We ran HSE06-D3(BJ)//r²SCAN+rVV10 on the reaction Hf(NMe2)4 → HfC8H24N4(H)* (in which the surface's O-H bond parts, with what it took from the surface in brackets; Hf(NMe2)4 = tetrakis(dimethylamido)hafnium) at a full inhibitor layer of phenylphosphonic acid (bound by PhPO3H2 + OH* → PC6H5O3* + H* + H2O; 3.3 per nm²) on a-HfO₂ with a surface OH coverage of 6.7 per nm² (cell footprint 1.19 nm²) (remark: not checked against measurements; one patch of a glass that a learned potential made) and found that its transition-state energy (relative to the separated reactants) is 0.23 eV, its activation barrier (from the adsorbed state) is 1.28 eV and its reaction energy (from the separated reactants to the adsorbed products) is -0.44 eV.
When the reaction HfCl4 → HfCl3* + Cl* at a full inhibitor layer of aniline (bound by aniline → C6H6N* + H*; 2.7 per nm²) on bare amorphous Al2O3 (1.11 nm² cell) is calculated with HSE06-D3(BJ)//r²SCAN+rVV10 (remark: not checked against measurements; one patch of a glass that a learned potential made), the transition-state energy (relative to the separated reactants) is 0.35 eV, the activation barrier (from the adsorbed state) is 1.83 eV and the shift of the transition-state energy by the inhibitor (inhibited less uninhibited surface, each at its best site) is 3.14 eV.
We ran rev-vdW-DF2//r²SCAN+rVV10 on the reaction [C2H5S]* + Ru(tmm)(CO)3 → [C2H5S]Ru(tmm)(CO)2* + CO (Ru(tmm)(CO)3 = tricarbonyl(trimethylenemethane)ruthenium) at a full inhibitor layer of diethyl sulfide (bound by Et2S → C2H5S* + C2H5*; 2.2 per nm²), less one molecule per cell, on clean TiN(100) surface (cell footprint 1.78 nm²) (remark: not checked against measurements; a spectator ligand has slipped on or left its metal; an unconfirmed saddle; the top may be a constrained point on the way into the layer) and found that its transition-state energy (relative to the separated reactants) is 0.67 eV and its activation barrier (from the adsorbed state) is 1.56 eV.
When the reaction Ru(PhEt)(Et-chd) → Ru(PhEt)* + Et-chd* (with further changes of bonds; Ru(PhEt)(Et-chd) = (1-ethyl-1,4-cyclohexadiene)(ethylbenzene)ruthenium) on bare C54-phase TiSi₂(001) (cell footprint 1.57 nm²) is calculated with rev-vdW-DF2//r²SCAN+rVV10 (remark: r2SCAN+rVV10 missed its lab check on barriers; a higher saddle may lie on the way; crowded by its periodic images; other bonds change too; the saddle may be that of another motion; the slab has a lower form), the transition-state energy (relative to the separated reactants) is -2.87 eV.
When the reaction SiH2(NEt2)2 → SiH(NEt2)2* + H* (SiH2(NEt2)2 = bis(diethylamino)silane) at a full inhibitor layer of aniline (bound by aniline → C6H6N* + ½ H2; 2.7 per nm²), less one molecule per cell, on bare tungsten(110) (cell footprint 1.48 nm²) is calculated with rev-vdW-DF2//r²SCAN+rVV10 (remark: not checked against measurements; an unconfirmed saddle), the transition-state energy (relative to the separated reactants) is -2.10 eV and the shift of the transition-state energy by the inhibitor (inhibited less uninhibited surface, each at its best site) is 1.31 eV.
We ran optB88-vdW//r²SCAN+rVV10 on the reaction Ru(EtCp)2 → C14H17Ru* + H* (by C-H scission; Ru(EtCp)2 = bis(ethylcyclopentadienyl)ruthenium) at a full inhibitor layer of (diethylamino)trimethylsilane (bound by SiMe3(NEt2) → SiC7H18N* + ½ H2; 1.9 per nm²), less one molecule per cell, on bare ruthenium(0001) (cell footprint 1.57 nm²) (remark: not checked against measurements; an unconfirmed saddle; the inhibitors move aside, over an unknown barrier) and found that its transition-state energy (relative to the separated reactants) is -1.35 eV, its activation barrier (from the adsorbed state) is 0.98 eV and its shift of the transition-state energy by the inhibitor (inhibited less uninhibited surface, each at its best site) is 0.33 eV.
We ran rev-vdW-DF2//r²SCAN+rVV10 on the reaction AlHMe2 → AlMe2* + H* (AlHMe2 = hydridodimethylaluminium) at a full inhibitor layer of aniline (bound by aniline → C6H6N* + ½ H2; 5.4 per nm²) on bare copper(111) (cell footprint 1.48 nm²) (remark: not checked against measurements; a lower path may exist; an inhibitor lifts off the surface, over an unknown barrier; includes a rearrangement of the surface; the inhibitors move aside, over an unknown barrier; the top may be a constrained point on the way into the layer) and found that its transition-state energy (relative to the separated reactants) is 0.22 eV.
When the reaction Ru(tmm)(CO)3 → C7H5O3Ru* + H* (by C-H scission; Ru(tmm)(CO)3 = tricarbonyl(trimethylenemethane)ruthenium) at a full inhibitor layer of 3-hexyne (bound by hexyne → C6H9* + ½ H2; 3.0 per nm²), less one molecule per cell, on bare Pt(111) (1.67 nm² cell) is calculated with r²SCAN+rVV10 (remark: not checked against measurements), the transition-state energy (relative to the separated reactants) is -0.21 eV, the activation barrier (from the adsorbed state) is 0.47 eV, the shift of the transition-state energy by the inhibitor (inhibited less uninhibited surface, each at its best site) is 2.82 eV and the reaction energy (from the separated reactants to the adsorbed products) is -0.54 eV.
We ran optB88-vdW//r²SCAN+rVV10 on the reaction MoF6 → MoF4* + F* + F* at a full inhibitor layer of ethanol (bound by EtOH → C2H5O* + ½ H2; 5.9 per nm²), less one molecule per cell, on bare molybdenum(110) (cell footprint 1.54 nm²) (remark: not checked against measurements; the inhibitors move aside, over an unknown barrier; the reference layer relaxed to a lower form) and found that its transition-state energy (relative to the separated reactants) is -2.54 eV, its activation barrier (from the adsorbed state) is 0.89 eV and its reaction energy (from the separated reactants to the adsorbed products) is -3.49 eV.
We ran r²SCAN+rVV10 on the reaction Ru(EtCp)2 → C14H17Ru* + H* (by C-H scission; Ru(EtCp)2 = bis(ethylcyclopentadienyl)ruthenium) at a full inhibitor layer of acetic acid (bound by AcOH + OH* → C2H3O2* + H2O; 3.8 per nm²), less one molecule per cell, on amorphous RuO₂ film on Ru(0001) bearing 3.8 OH/nm² (model of the native oxide on Ru) (cell footprint 1.57 nm²) (remark: not checked against measurements; from a constrained structure, not a true saddle; one patch of a glass that a learned potential made; the reference layer relaxed to a lower form) and found that its transition-state energy (relative to the separated reactants) is 0.62 eV, its activation barrier (from the adsorbed state) is 1.61 eV and its shift of the transition-state energy by the inhibitor (inhibited less uninhibited surface, each at its best site) is 1.04 eV.
We ran r²SCAN+rVV10 on the reaction Mo(PhEt)* + H2 → MoH(PhEt·H)* on hydroxylated monoclinic ZrO2(-111), with 4.5 bridging OH per nm², carrying the product of Mo(PhEt)2 → Mo(PhEt)* + PhEt (cell footprint 1.33 nm²) (remark: not checked against measurements; a lower path may exist; the precursor's own reaction is doubtful) and found that its transition-state energy (relative to the separated reactants) is 0.17 eV.
We ran optB88-vdW//r²SCAN+rVV10 on the reaction N-[C6H12BO2]* + Ru(EtCp)2 → N-Ru(EtCp)* + [C6H12BO2]EtCp (Ru(EtCp)2 = bis(ethylcyclopentadienyl)ruthenium) at a full inhibitor layer of pinacolborane (bound by HBpin + H* → BC6H12O2* + H2; 1.7 per nm²) on amorphous Si3N4 with 4.3 NH2 and 4.3 NH per nm² (1.16 nm² cell) (remark: not checked against measurements; from a constrained structure, not a true saddle; its edge-sharing tetrahedra may be unusually reactive; one patch of a glass that a learned potential made; the slab has a lower form) and found that its transition-state energy (relative to the separated reactants) is 5.11 eV and its activation barrier (from the adsorbed state) is 6.10 eV.